Simulation summary

orthorhombic InZnAsTe in Pmn2_1, #31, start: HSE06 by G0W0 from HSE06 (with r²SCAN's spin-orbit coupling added) → least direct gap by G0W0 from HSE06 with spin-orbit coupling 1.31 eV, excess of the least direct gap over the band gap by G0W0 from HSE06 with spin-orbit coupling 0.00 eV
rhombohedral HfCdO3 in R-3, #148, start: HSE06 by G0W0 from HSE06 (with r²SCAN's spin-orbit coupling added) → least direct gap by G0W0 from HSE06 with spin-orbit coupling 5.54 eV, excess of the least direct gap over the band gap by G0W0 from HSE06 with spin-orbit coupling 0.16 eV
orthorhombic Al2CdO4 in Pnma, #62, start: HSE06 by G0W0 from HSE06 (with r²SCAN's spin-orbit coupling added) → least direct gap by G0W0 from HSE06 with spin-orbit coupling 5.65 eV, excess of the least direct gap over the band gap by G0W0 from HSE06 with spin-orbit coupling 0.00 eV
rhombohedral VCsF6 in R-3, #148, start: HSE06 by G0W0 from HSE06 (with r²SCAN's spin-orbit coupling added) → least direct gap by G0W0 from HSE06 with spin-orbit coupling 7.22 eV, excess of the least direct gap over the band gap by G0W0 from HSE06 with spin-orbit coupling 0.03 eV
hexagonal TaLiO2 in P6_3/mmc, #194, start: HSE06 by G0W0 from HSE06 (with r²SCAN's spin-orbit coupling added) → least direct gap by G0W0 from HSE06 with spin-orbit coupling 2.81 eV, excess of the least direct gap over the band gap by G0W0 from HSE06 with spin-orbit coupling 0.00 eV